Calculations on 3R-ZrCl2 in R3m with r²SCAN + spin-orbit coupling yield an energy separation of the spin-split valence bands of 39 meV and a conduction-band spin splitting of 22 meV.
Calculations on RbHSO4 in Pc with r²SCAN + spin-orbit coupling yield an energy separation of the spin-split valence bands of 0.00 meV and a conduction-band spin splitting of 0.00 meV.
Calculations on rhombohedral AgTaCl₆ in R3̄ with r²SCAN + spin-orbit coupling yield an energy separation of the spin-split valence bands of 0.00 meV, a k-linear spin-splitting coefficient of the valence band of 0.00 eV Å, a conduction-band spin splitting of 0.00 meV and a conduction-band spin-splitting coefficient α of 0.00 eV Å.
With r²SCAN + spin-orbit coupling, we obtain for orthorhombic SrAl₂Se₂S₂ in Cccm an energy separation of the spin-split valence bands of 0.00 meV, a k-linear spin-splitting coefficient of the valence band of 0.00 eV Å, a conduction-band spin splitting of 0.00 meV and a conduction-band spin-splitting coefficient α of 0.00 eV Å.
Calculations on monoclinic AgGa(SeO₄)₂ in C2/m with r²SCAN + spin-orbit coupling yield an energy separation of the spin-split valence bands of 0.00 meV, a k-linear spin-splitting coefficient of the valence band of 0.00 eV Å, a conduction-band spin splitting of 0.00 meV and a conduction-band spin-splitting coefficient α of 0.00 eV Å.
Calculations on monoclinic Ga₂Te₂Se in Cc with r²SCAN + spin-orbit coupling yield an energy separation of the spin-split valence bands of 0.00 meV, a k-linear spin-splitting coefficient of the valence band of 0.19 eV Å, a conduction-band spin splitting of 29 meV and a conduction-band spin-splitting coefficient α of 0.56 eV Å.
Calculations on ZnNiF6 in R-3 with r²SCAN + spin-orbit coupling yield an energy separation of the spin-split valence bands of 0.00 meV, a k-linear spin-splitting coefficient of the valence band of 0.00 eV Å, a conduction-band spin splitting of 0.00 meV and a conduction-band spin-splitting coefficient α of 0.00 eV Å.
Calculations on orthorhombic Mg₃PtH₆ in Cmc2₁ with r²SCAN + spin-orbit coupling yield an energy separation of the spin-split valence bands of 78 meV, a k-linear spin-splitting coefficient of the valence band of 0.96 eV Å, a conduction-band spin splitting of 50 meV and a conduction-band spin-splitting coefficient α of 0.35 eV Å.
With r²SCAN + spin-orbit coupling, we obtain for orthorhombic Cu₂TiS₃ in Cmc2₁ an energy separation of the spin-split valence bands of 42 meV and a conduction-band spin splitting of 0.00 meV.
Calculations on orthorhombic CsTl₂PbBr₅ in Immm with r²SCAN + spin-orbit coupling yield an energy separation of the spin-split valence bands of 0.00 meV, a k-linear spin-splitting coefficient of the valence band of 0.00 eV Å, a conduction-band spin splitting of 0.00 meV and a conduction-band spin-splitting coefficient α of 0.00 eV Å.
Calculations on rhombohedral CsK₂ScCl₆ in R3 with r²SCAN + spin-orbit coupling yield an energy separation of the spin-split valence bands of 13 meV, a k-linear spin-splitting coefficient of the valence band of 0.09 eV Å and a conduction-band spin splitting of 0.00 meV.
Calculations on orthorhombic AgNb₃O₈ in Ibam with r²SCAN + spin-orbit coupling yield an energy separation of the spin-split valence bands of 0.00 meV, a k-linear spin-splitting coefficient of the valence band of 0.00 eV Å, a conduction-band spin splitting of 0.00 meV and a conduction-band spin-splitting coefficient α of 0.00 eV Å.